First-principles data

compound, system, functional, remark, result
the reaction Mo(PhEt)2* → Mo(cyclo[C(CHCH3)CHCHCHCHCH])(PhEt)* + H* on Mo(110) precovered with 4.6 H per nm², "1.75 nm² cell, PhEt: ethylbenzene", harmonic transition-state theory on optB88-vdW//rev-vdW-DF2, "the same calculation in rev-vdW-DF2 missed its lab check on clean surfaces' barriers; may be too fast, as any rise to the separated fragments isn't counted", log10(k_f/s⁻¹) at 200 °C 9.7; log10(k_f/s⁻¹) at 300 °C 10.4; log10(k_f/s⁻¹) at 400 °C 10.8
reaction Ru(PhEt)(chd)* → Ru(chd)* + PhEt* on Ru(10-15) precovered with 5.9 CO per nm², "1.69 nm² cell, PhEt: ethylbenzene, chd: 1,3-cyclohexadiene", harmonic transition-state theory on rev-vdW-DF2, "this method missed its lab check on clean surfaces' barriers; a bond is so stretched that an adsorbate may be little more than its pieces; an adsorbate's ring lies on the surface, and has nearly left its metal; may be too fast, as any rise to the separated fragments isn't counted", log10(k_f/s⁻¹) at 200 °C 11.7; log10(k_f/s⁻¹) at 300 °C 11.9; log10(k_f/s⁻¹) at 400 °C 12.1
reaction Rh(CH2CHCHCH2)(Cp)* → Rh(cyclo[CCHCHCHCH])(CH2CHCHCH2)* + H* on Rh(111), -, harmonic transition-state theory on optB88-vdW//rev-vdW-DF2, "the same calculation in rev-vdW-DF2 missed its lab check on barriers; an adsorbate's ring lies on the surface, and has nearly left its metal", "log10(k_f/s⁻¹) at 200 °C 7.6; log10(k_f/s⁻¹) at 300 °C 8.4; log10(k_f/s⁻¹) at 400 °C 9.1; log10 of the reverse rate constant in s⁻¹ at 300 °C, per site at unit coverages 1.4"
the reaction CH3CH(CH3)OH* → CH3CH(CH2)OH* + H* on Ir(111) precovered with 2.9 PF3 per nm², 1.03 nm² cell, harmonic transition-state theory on RPBE//rev-vdW-DF2, "may be too fast, as any rise to the separated fragments isn't counted", log10(k_f/s⁻¹) at 200 °C 1.4; log10(k_f/s⁻¹) at 300 °C 3.2; log10(k_f/s⁻¹) at 400 °C 4.5